At the r2SCAN meta-GGA level, the C54 TiSi2(001)/bcc Ta(110) coincidence interface with Cl at a substitutional Si site (substituting for Si 0.8 Å from the interface plane, one solute atom per 1.18 nm², matched at 6:15 surface cells, rotated by 10.7°, Ta strained by 1.6% and 0.2%, with a the shortest axis and c the longest) (remark: not checked against measurements; an idealized interface, with no sites tried inside the Ta) shows a solute segregation energy, referenced to a substitutional site in bulk TiSi2 (negative values favour segregation) of -1.03 eV.